Al-terminated NiAl(100) surface with one Al atom at 2.9 Å depth replaced by Mo by rev-vdW-DF2 (remark: this method missed its lab check on pure metals; the clean slab may be magnetic) → reaction energy ΔE for host + Mo(s) → Mo-substituted host + Al(s) 2.16 eV
Mo in place of one Ti atom 5.1 Å below the Si/Ti-terminated TiSi(210) surface, axes b < c < a by rev-vdW-DF2 (remark: this method missed its lab check on pure metals) → reaction energy ΔE for host + Mo(s) → Mo-substituted host + Ti(s) 0.94 eV
Sb_Ti defect at a depth of 4.5 Å in Si-terminated C49-TiSi2(021), a<c<b cell choice by BEEF-vdW on rescaled rev-vdW-DF2 geometries (remark: the same calculation in rev-vdW-DF2 missed its lab check on pure metals; the real surface would probably be partly covered by its own adatoms; metastable, as a structure with a displaced host atom lies over 1 eV lower) → substitution energy of Sb for Ti (Sb referenced to gas-phase SbH3 minus 3/2 H2, Ti to solid Ti) 4.38 eV